Simulation summary

An O atom (of a hydroxyl; neighbours Zn at 1.97 Å (which has 4 O), In at 2.12 Å (4 O), In at 2.49 Å (6 O); H at 0.975 Å; 0.97 Å from the defect) at interstitial H (charge +1; as a hydroxyl; nearest metals Zn at 2.4 Å, In at 2.6 Å, In at 2.9 Å, In at 3.1 Å and Ga at 3.2 Å) in InGaZnO4 in a low-density amorphous state at 5.24 g/cm³ was studied in r2SCAN meta-GGA (remark: not checked against measurements; a learned potential made the glass; without the cell's charged background, about 0.2 eV higher per unit of positive charge; with the core hole its sign may differ), where its initial-state O 1s binding energy relative to the average for oxygen in the defect-free film equals 1.38 eV and its defect-induced initial-state shift in the O 1s binding energy of the same atom equals 1.99 eV.